formula & space group & case & method & formation energy [eV] \\
\hline
NbSiC$_{2}$ & P6$_{3}$mc & point defect $\mathrm{Vac_{C}}^{×}$ (4-fold site), supercell size: 32 atoms, reference: pure elements & DFT-LDA & 0.19 \\